{"compound": "N_Sc defect in the topmost plane of the Sc-terminated (010) surface of ScSi", "system": "axes labelled so that c < a < b, relaxed N sits off its lattice site", "method": "rev-vdW-DF2", "remark": "this method missed its lab check on pure metals; metastable, as the impurity lies lower away from the site; reference state: run without spin, though it may be magnetic; reference state: metastable, as the impurity lies lower away from the site", "segregation energy relative to the equivalent site 4.8 Å below the surface (negative if this site is favored) [eV]": -1.42}
{"compound": "carbon", "space_group": "Fd-3m", "system": "O_C at the (111) CTB, defect charge of 0", "method": "PBEsol on r²SCAN geometries", "remark": "not checked against measurements", "segregation energy at the site closest to the fault plane (negative = bound) [eV]": -0.021, "segregation energy at the lowest-energy site near the fault (negative = bound) [eV]": -0.194}